Simulation summary

## tetragonal NaZnAs (P4/nmm), neutral oxygen interstitial (O_i), 24-atom simulation cell, with respect to the elemental phases
SevenNet-l3i5 (machine-learned potential) results
E_f: -1.53 eV

## 2H-WSe2 (P63/mmc), neutral O interstitial, 24-atom cell, W-rich
LDA results
remark: doubtful: it includes the strain energy of another functional's geometry
E_f: -0.80 eV

## sillimanite (Al2SiO5), neutral vacancy on the aluminum sublattice (V_Al) (4-fold site), 32-atom simulation cell, with respect to the elemental phases
revPBE results
remark: doubtful: it includes the strain energy of another functional's geometry
E_f: 11.93 eV

## monoclinic BaSrIn2O5 (Cc), neutral barium-on-strontium antisite (Ba_Sr), 36-atom simulation cell, with respect to the elemental phases
PBE results
remark: doubtful
E_f: 0.29 eV

## tetragonal Al2Cd (I4/mmm), neutral vacancy on the cadmium sublattice (V_Cd), Cd-rich limit, 27-atom supercell
PBE results
E_f: 0.43 eV

## cubic Ir3Al (Pm-3m), neutral aluminum-on-iridium antisite (Al_Ir), Ir-rich limit, 32-atom supercell
rev-vdW-DF2 results
remark: doubtful: it includes the strain energy of another functional's geometry
E_f: 0.25 eV

## monoclinic MoSi3C4 (Cm), neutral carbon-on-silicon antisite (C_Si) (site 5 of 6), 32-atom simulation cell, with respect to the elemental phases
PBE results
E_f: 4.23 eV

## Zr3N4 (I41/amd), neutral N vacancy, 28-atom cell, N-rich
PBE results
E_f: 3.01 eV

## inverse spinel Mg2TiO4 (Imma), neutral vacancy on the oxygen sublattice (V_O) (next to 3 Mg and 1 Ti), 28-atom simulation cell, with respect to the elemental phases
SCAN results
remark: doubtful: it includes the strain energy of another functional's geometry
E_f: 6.70 eV

## tetragonal Ba2CaMoO6 (I4/m), neutral vacancy on the molybdenum sublattice (V_Mo), 40-atom simulation cell, with respect to the elemental phases
PBE results
E_f: 17.06 eV

## tetragonal Ni3Cu3Al2 (P-4m2), neutral copper-on-nickel antisite (Cu_Ni) (site 1 of 3), 32-atom simulation cell, with respect to the elemental phases
PBEsol results
E_f: 0.49 eV

## orthorhombic TiNb2TaSi4 (Pmm2), neutral silicon-on-titanium antisite (Si_Ti), 32-atom simulation cell, with respect to the elemental phases
PBE results
remark: doubtful: it includes the strain energy of another functional's geometry
E_f: 1.90 eV

## TiO2 (P3121), neutral H interstitial, 27-atom cell, O-rich
PBE results
E_f: 1.09 eV

## InGaAlN3 (P3m1), neutral Ga vacancy, under -1.5% of biaxial strain in the (0001) plane (on the ordered crystal's own axes), 24-atom cell, from the pure elements
PET-OMat-S+D3(BJ) (machine-learned potential) results
E_f: 7.03 eV

## hexagonal ordered W0.25Mo0.75Se2 (P-6m2), neutral vacancy on the molybdenum sublattice (V_Mo) (site 1 of 2), 36-atom simulation cell, with respect to the elemental phases
rev-vdW-DF2 results
E_f: 5.22 eV

## GaSe (P-6m2), neutral H interstitial, 32-atom cell, Se-rich
PBE+D3 results
remark: doubtful: it includes the strain energy of another functional's geometry
E_f: 1.33 eV